DFT results

## 4H-zinc sulphide, -1% uniaxial strain along [11-20]
r2SCAN meta-GGA results
energy relative to the unstrained cell: 0.603 meV/atom
uniaxial stress, positive in tension: -0.986 GPa

## MgRbH$_2$F [P4/mmm, #123], +1.5% uniaxial strain along [110]
r²SCAN+D4+SOC results
energy relative to the unstrained cell: 0.815 meV/atom
uniaxial stress, positive in tension: 1.269 GPa

## beta-cristobalite silica [I$\bar{4}$2d, #122], +1.5% biaxial strain in the (100) plane
OFR2 results
energy relative to the unstrained cell: 1.491 meV/atom
mean in-plane stress, positive in tension: 1.317 GPa

## InGeGaTe$_3$ [I4mm, #107], +2% biaxial strain in the (100) plane
PET-OMat-S (machine-learned potential) results
energy relative to the unstrained cell: 3.719 meV/atom
mean in-plane stress, positive in tension: 1.030 GPa

## 8H-SiC [P63mc], +3% uniaxial strain along [1-100]
DFT (PBEsol) results
energy relative to the unstrained cell: 13.01 meV/atom
uniaxial stress, positive in tension: 13.35 GPa

## CuAl2-type In$_2$Ag, -1% biaxial strain in the (001) plane
DFT (PBEsol) results
remark: doubtful: the k-mesh, or the interpolation on it, may be too coarse
energy relative to the unstrained cell: 1.328 meV/atom

## ceria (cerium dioxide) [Fm$\bar{3}$m, #225], +0.75% uniaxial strain along [001]
r2SCAN meta-GGA results
energy relative to the unstrained cell: 0.599 meV/atom
uniaxial stress, positive in tension: 2.350 GPa

## Sn$_2$LiI$_5$ [C2, #5], -1% uniaxial strain along [100]
AM05 results
energy relative to the unstrained cell: 0.191 meV/atom
uniaxial stress, positive in tension: -0.140 GPa

## zinc-blende cadmium telluride, +2% uniaxial strain along [001]
PET-OMat-S (machine-learned potential) results
energy relative to the unstrained cell: 1.057 meV/atom
uniaxial stress, positive in tension: 0.472 GPa

## Mo$_2$SrBaO$_8$ [Pm, #6], +0.8% biaxial strain in the (100) plane
DFT (PBEsol) results
energy relative to the unstrained cell: 0.310 meV/atom
mean in-plane stress, positive in tension: 0.388 GPa

## Sc2S2Te [Immm], +4.5% biaxial strain in the (100) plane
DFT (PBEsol) results
energy relative to the unstrained cell: 34.15 meV/atom
mean in-plane stress, positive in tension: 4.604 GPa

## cubic barium disilicide, +2% biaxial strain in the (111) plane, other dimensions held
DFT (PBEsol) results
energy relative to the unstrained cell: 8.404 meV/atom
mean in-plane stress, positive in tension: 2.651 GPa